Calculated properties

Crystal & Case & Theory & Remark & Wavenumber of the soft transverse optical phonon polarised along a [1/cm] & Soft-mode frequency along the b axis [1/cm] & Wavenumber of the soft transverse optical phonon polarised along c [1/cm] & a-axis soft-mode contribution normalized to the a-axis ionic dielectric constant & Δε$_{soft}$/ε$_{ion}$ along b & Soft-mode fraction of the ionic dielectric tensor component ε$_{ion}$,cc \\
\hline
Ta/N co-substituted anatase TiO$_{2}$ with 1 Ta on the Ti sublattice and 1 N on the O sublattice per 16 f.u. & lowest-energy config. found, stress = 0, SG Pm, ideal anatase axes a ≤ b & PBEsol & the same calculation in r2SCAN+rVV10 missed its lab check & 230 & 217 & 309 & 0.68 & 0.29 & 0.13 \\
anatase TiO$_{2}$ co-doped with 2 La and 1 W on Ti sites per 8 formula units & most stable of the configurations tested, unstressed, P1 space group, axes in the ideal anatase setting with a ≤ b & LDA & the same calculation in r2SCAN+rVV10 missed its lab check; the anatase cell is probably only metastable; the anatase cell is partly reconstructed & 43 & 492 & 182 & 0.11 & 0.08 & 0.09 \\